Computed values

According to PET-OMat-S (machine-learned potential), Ga3AlBSb5 (R3m, no. 160) has a softest optical mode frequency at q = 0 (negative if unstable) of 33.66 cm-1.